DFT results

| crystal | space group | case | functional | remark | result |
|---|---|---|---|---|---|
| ZnInGaO4 | R3m | Mg on In's site, ordered model, charge +1, no free-carrier scattering, 1e20 defects/cm³ | HSE06 (partly with r2SCAN force constants) + T-matrix and Boltzmann transport | the same calculation in r2SCAN missed its lab check on dopants that give free carriers; the real, disordered material conducts heat much less well | mean phonon-defect scattering rate at 0.5 THz (mass perturbation only) 0.0087 ns⁻¹; mean phonon-defect scattering rate at 1 THz (mass perturbation only) 0.13 ns⁻¹; mean phonon-defect scattering rate at 1.5 THz (mass perturbation only) 0.64 ns⁻¹; mean phonon-defect scattering rate at 2 THz (mass perturbation only) 1.5 ns⁻¹; mean phonon-defect scattering rate at 3 THz (mass perturbation only) 12 ns⁻¹; mean phonon-defect scattering rate at 4 THz (mass perturbation only) 27 ns⁻¹ |
| amorphous In-Zn oxide (In:Zn = 1:5) | - | Zn atom (bonded to 4 O; 2.62 Å from the defect) at interstitial H (charge -1; as a hydroxyl; nearest metals Zn at 2.4 Å, Zn at 2.5 Å, Zn at 2.5 Å, Zn at 2.6 Å and Zn at 2.7 Å) | r²SCAN | such values missed their lab check; a learned potential made the glass; metals trap two of the electrons, and in HSE06 such forms are almost never as stable as charge +1; includes a lasting rearrangement of the glass; the sign means little, as η is near 1 | ⁶⁷Zn quadrupole coupling C_Q (eQV_zz/h) -12.6 MHz; electric-field-gradient (EFG) asymmetry η 0.94 |
| the first transition state in the aqueous cleavage of the Ge-N bond of Ge(OH)3-NH2 (a cluster model of the oxidised surface of a nitride of Ge) by H2O2 (keeping its O-O bond) | - | 3 further explicit waters, etchant at 1 mol/L, associative path; at this point: Ge-O forms and 2 H transfers | B3LYP-D4/C-PCM | - | Ge–N(leaving group) distance 2.016 angstrom; unsigned wavenumber of the imaginary mode 1019 cm^-1; internuclear distance of the nascent Ge–O bond 2.080 angstrom; angle θ between the incipient bond and the bond to the leaving group (LG) 176 ° |
| amorphous Al2O3 between Mo(110) electrodes with 6.2 more O per nm² | - | added Mg atom (bonded to 5 O at 1.93 to 2.33 Å; 2.5 Å into the amorphous Al2O3 from the electrode's outer plane) at Mg on Al's site (2.5 Å into the amorphous Al2O3 from the electrode's outer plane) in a stack | PBEsol ΔSCF on r2SCAN geometries | atoms' shifts narrowly missed their lab check; one small model of the interface; the stack has a lower, rebuilt form; the oxide's binding energies are probably too high | Mg 2p core-electron binding energy (CEBE) from the Fermi level, with one-line calibration to experiment 49.17 eV |